With DFT-PBE, we obtain for HfSn$_{5}$C$_{6}$ (#157) a formation energy of 0.59 eV/atom.

Calculations on Mg$_{3}$HgZn$_{4}$S$_{8}$ (#160) with PET-OMAD-S (machine-learned potential) yield a formation energy of -0.95 eV/atom.

With DFT-PBE, we obtain for ZrTi$_{5}$N$_{6}$ (#12) a formation energy of -1.71 eV/atom.

With r2SCAN+rVV10, we obtain for a 2D slab of CdI2-type tin diselenide (1 layer) (remark: doubtful: it includes the strain energy of another functional's geometry) a formation energy of -0.38 eV/atom.

With DFT-PBEsol, we obtain for C11b tungsten disilicide a formation energy of -0.45 eV/atom. Measurements on it find a formation enthalpy of -22 kcal/mol, or -0.318 eV/atom (C11 tetragonal).

Calculations on Ba2LaTaO6 (C2/m) with DFT (r2SCAN) (remark: doubtful: it includes the strain energy of another functional's geometry) yield a formation energy of -3.37 eV/atom.

Calculations on BiSbBr$_{6}$ (#5) with PET-MAD-S 1.6+D3(BJ) (machine-learned potential) yield a formation energy of -0.95 eV/atom.

Calculations on Al$_{4}$Ga$_{2}$PAs$_{2}$Sb$_{3}$ (#6) with TPSS (remark: doubtful: it includes the strain energy of another functional's geometry) yield a formation energy of -0.26 eV/atom.

Calculations on cubic strontium fluoride with PET-MAD-S 1.6 (machine-learned potential) yield a formation energy of -4.28 eV/atom. As measured, it has a formation enthalpy of -1215 kJ/mol (298 K).

Calculations on Li2PNO6 (R32) with DFT (r2SCAN) (remark: doubtful: it includes the strain energy of another functional's geometry) yield a formation energy of -1.59 eV/atom.

With DFT-PBE, we obtain for HfSnO$_{4}$ (#13) a formation energy of -2.50 eV/atom.

With MACE-MPA-0 (machine-learned potential), we obtain for Ba$_{2}$Sr$_{2}$HfNbTi$_{2}$O$_{12}$ (#115) a formation energy of -3.25 eV/atom.

With MACE-MPA-0 (machine-learned potential), we obtain for PbSn$_{2}$O$_{3}$ (#11) a formation energy of -1.38 eV/atom.

With DFT (r2SCAN), we obtain for Zn$_{3}$SSe$_{2}$ (#36) a formation energy of -0.88 eV/atom.

Calculations on ordered Na$_{0.5}$Li$_{0.5}$Cl (#123) with DFT-PBEsol yield a formation energy of -1.84 eV/atom.

Calculations on ZrMoWN$_{3}$ (#36) with DFT-PBEsol yield a formation energy of -0.89 eV/atom.

Calculations on RuCo$_{2}$NiSi$_{8}$ (#65) with vdW-DF-cx (remark: doubtful: it includes the strain energy of another functional's geometry) yield a formation energy of -0.43 eV/atom.

Calculations on Si2CGe (P3m1) with DFT-PBEsol yield a formation energy of 0.34 eV/atom.

Calculations on Al3GaSb2As2 (Cmm2) with revPBE yield a formation energy of -0.29 eV/atom.

With MACE-MPA-0 (machine-learned potential), we obtain for monoclinic KO$_{3}$Cl a formation energy of -0.93 eV/atom. Experimentally, it has a formation enthalpy of -397.73 kJ/mol (298.15 K).

With PET-MAD-S 1.6 (machine-learned potential), we obtain for Pb$_{2}$Si$_{4}$C$_{5}$Ge (#6) a formation energy of 0.50 eV/atom.

Calculations on B1 lanthanum arsenide with PET-OMAD-S (machine-learned potential) yield a formation energy of -1.39 eV/atom. In the lab, it shows a formation enthalpy of -73 kcal/mol (NaCl structure).

With PET-OMat-S (machine-learned potential), we obtain for TiSnSe$_{4}$ (#10) (remark: doubtful: it includes the strain energy of another functional's geometry) a formation energy of -0.66 eV/atom.

With SCAN, we obtain for ordered PbS$_{0.75}$Se$_{0.25}$ (#166) (remark: doubtful: it includes the strain energy of another functional's geometry) a formation energy of -0.62 eV/atom.